First-principles data

We ran r²SCAN+rVV10 on the reaction Pb (adatom) + As (top layer) → Pb (top layer) + As (adatom) (incorporation of an adatom) on clean Si(001)-2×1, with its top layer of As (2.36 nm² cell) and found that its mean Pb–host bond length (Pb as an adatom) is 2.79 angstrom and its ⟨r⟩ of the Pb–host bonds with Pb embedded in the topmost layer is 2.86 angstrom.